Simulation summary

Formula; Symmetry; Theory; Result
tetragonal VMnCo₂C; #123; a learned potential, which relaxed it where DFT didn't; "equilibrium volume predicted by a machine-learned interatomic potential 10.77 Å³/atom; energy of formation from structural optimisation using only a machine-learning force field -0.132 eV/atom; energy above the convex hull after relaxation with a machine-learned potential alone 119 meV/atom"
rhombohedral ZrNi₃Au₂; #160; r²SCAN; E_form -0.35 eV/atom
cubic K₂NaIrF₆; #225; G0W0 from r2SCAN; theoretical difference between the direct and fundamental G0W0 band gaps without excitonic effects 0.00 eV
rhombohedral NaRhS₂; #166; PBE; magnetic moment per atom 0.00 Bohr magnetons per atom
orthorhombic ordered Sr₀.₅Ca₀.₅MnO₃; #26; r2SCAN+U; magnetic moment per atom 0.00 Bohr magnetons per atom
tetragonal K₂Na₂SiSe₄; #81; r2SCAN+rVV10; E_form -1.15 eV/atom
rhombohedral LiGdO₂; #166; PBE; magnetic moment per atom 0.00 Bohr magnetons per atom
monoclinic RbPt₄Sb₂; #12; r2SCAN+rVV10; E_form -0.37 eV/atom
LaMn2B2; I4/mmm; PBE; magnetic moment per atom 0.61 Bohr magnetons per atom
monoclinic Be₂AsI; #12; HSE06; theoretical Eg^dir 2.79 eV
tetragonal Cs₂SrSnTe₄; #121; HSE06; theoretical Eg^dir 2.15 eV
orthorhombic NaMgBi; #36; HSE06; theoretical VBM–CBM gap 0.34 eV
K2PdF4; P4/mmm; derived from G0W0 from HSE06; one-shot GW bandgap correction ΔEg on top of HSE06 2.56 eV
orthorhombic LuSBr; #59; rev-vdW-DF2; volume 27.8 Å³/atom
HgAs2; C2/m; rev-vdW-DF2; E_form 0.04 eV/atom
trigonal Ti₃Co₄SnSi₂; #156; r²SCAN; volume 13.8 Å³/atom